{"compound": "MnFeIn₂O₆", "space_group": "P-6m2, no. 187", "method": "r2SCAN+U", "net spin moment [Bohr magnetons per atom]": 0.00}